| crystal | symmetry | system | theory | result | expt. |
|---|---|---|---|---|---|
| Mn2CoPt | P4/mmm | - | r2SCAN | shear modulus 88 GPa; tensile modulus 225 GPa | - |
| WC-type TaN | - | no spin | r2SCAN | shear modulus 258 GPa; tensile modulus 625 GPa | TaN (hcp): Young's modulus = 575.6 GPa |
| Mn3TaN4 | P-43m | - | r2SCAN | shear modulus 53 GPa; tensile modulus 142 GPa | - |
| LiMg2Cr8GaC4 | Ama2 | - | r2SCAN | shear modulus 86 GPa; tensile modulus 202 GPa | - |
| MgCd2FeSn2O8 | C2 | - | r2SCAN+U | shear modulus 47 GPa; tensile modulus 126 GPa | - |
| LaZn2 | Imma | - | r2SCAN | shear modulus 19 GPa; tensile modulus 51 GPa | - |
| MnFeIn2O6 | Pc | - | r2SCAN | shear modulus 63 GPa; tensile modulus 167 GPa | - |
| Ta4NiH5 | Pbcm | - | r2SCAN | shear modulus 55 GPa; tensile modulus 150 GPa | - |
| RuIr2O6 | P42/mnm | - | r2SCAN | shear modulus 109 GPa; tensile modulus 290 GPa | - |
| La2Ru3Ge | R-3m | - | PBEsol | shear modulus 33 GPa; tensile modulus 93 GPa | - |
| Cu5FeSc6O13 | P-6m2 | - | r2SCAN+U | shear modulus 49 GPa | - |
| Fe3Ni2N | C2/m | - | r2SCAN | shear modulus 69 GPa; tensile modulus 185 GPa | - |
| CsMg(BF4)3 | R-3 | - | r2SCAN | shear modulus 6 GPa; tensile modulus 15 GPa | - |
| CaSeO3 | R3c | - | r2SCAN | shear modulus 34 GPa; tensile modulus 89 GPa | - |
| CoTiN | P4/nmm | - | r2SCAN | shear modulus 138 GPa; tensile modulus 349 GPa | - |
| Ni4Pd | Immm | - | r2SCAN+rVV10 | shear modulus 93 GPa; tensile modulus 245 GPa | - |
| MgSnSb2 | R3m | - | r2SCAN+rVV10 | shear modulus 15 GPa; tensile modulus 39 GPa | - |
| Sc2ZrCo | Cmcm | - | r2SCAN | shear modulus 30 GPa; tensile modulus 81 GPa | - |
| Ni2PtO4 | Pbam | - | r2SCAN+U | shear modulus 88 GPa; tensile modulus 227 GPa | - |
| SnSb3Te | R-3m | - | r2SCAN+rVV10 | shear modulus 21 GPa; tensile modulus 52 GPa | - |
| Ir2Si3Te3 | R-3 | - | r2SCAN+D4 | shear modulus 78 GPa; tensile modulus 191 GPa | - |
| Ca5MgMn2As2F10 | R-3m | - | r2SCAN+U | shear modulus 32 GPa; tensile modulus 84 GPa | - |
| Sc3VCr2CH | Fd-3m | - | r2SCAN | shear modulus 45 GPa; tensile modulus 118 GPa | - |
| CaHg2As2 | P-3m1 | - | r2SCAN+rVV10 | shear modulus 19 GPa; tensile modulus 52 GPa | - |
| Zr4PtGa3 | Amm2 | - | r2SCAN | shear modulus 61 GPa; tensile modulus 159 GPa | - |
| Y2ReFe3 | P63/mmc | - | r2SCAN | shear modulus 24 GPa; tensile modulus 68 GPa | - |
| W2B | I4/mcm | - | r2SCAN | shear modulus 168 GPa; tensile modulus 435 GPa | - |
| Cu2CdSnTe3Se | Cm | - | r2SCAN+rVV10 | shear modulus 21 GPa; tensile modulus 55 GPa | - |
| ScV3O6 | P1 | - | r2SCAN+U | shear modulus 87 GPa; tensile modulus 230 GPa | - |
| TaNb3Mn8Sn4 | Pm-3m | - | r2SCAN | shear modulus 48 GPa; tensile modulus 126 GPa | - |
| SbAs3Te6 | P21/m | - | r2SCAN+rVV10 | shear modulus 9 GPa; tensile modulus 23 GPa | - |
| NiN2O2F4 | Pnnm | - | r2SCAN+rVV10 | shear modulus 18 GPa; tensile modulus 47 GPa | - |